Q: What does r2SCAN+rVV10 give for orthorhombic ordered BaTe₀.₂Se₀.₈ (space group Immm, #71)?
A: The energy above hull is 14 meV/atom, the cohesive energy is 4.77 eV/atom, the density is 5.01 g/cm³ and the formation energy with spin-orbit coupling is -2.323 eV/atom.

Q: What does r²SCAN give for trigonal Hf₂AuZn₆ (space group P-3m1, #164)?
A: The quadrupole coupling size (Zn) is 6.83 MHz and the highest NQR line (Zn) is 1.89 MHz.